Calculated properties

| Crystal | Space group | Functional | Result | measured |
|---|---|---|---|---|
| orthorhombic Sr2PtGe3 | No. 25 | r²SCAN | plasma frequency ω_p 3.33 eV; Fermi velocity v_F (rms) 5.74 ×10⁵ m/s; resistivity–mean free path product (ρλ) 26.5 ×10⁻¹⁶ Ω m²; smallest principal plasma frequency 2.66 eV; ω_p,max 3.95 eV; ρλ along the most favorable axis 20.6 ×10⁻¹⁶ Ω m² | - |
| tetragonal V7Ir | No. 139 | r²SCAN | average volume per atom 13.2 Å³/atom | - |
| monoclinic Rb5AuH4 | No. 12 | r2SCAN+rVV10 shifted to the HSE06 gap | lowest photon energy with direct absorption coefficient α_dir ≥ 1 μm⁻¹ 3.19 eV; calculated blueshift of the absorption onset from the bandgap 0.00 eV; lowest photon energy with direct absorption coefficient α_dir ≥ 10 μm⁻¹ 3.41 eV; direct-transition absorption coefficient α(589 nm) 0.00 per μm; η_max of an ideal 0.5 μm thick solar cell (direct transitions only) 2.8 % | - |
| monoclinic Ti2S3 | No. 9 | r²SCAN | shear modulus G 60.2 GPa; elastic modulus (E) 145 GPa; ν 0.20; density 3.63 g/cm³; bulk modulus (K) 81.1 GPa; A_U 0.04 | Ti2S3 (hexagonal): density 3.56 g/cm³ |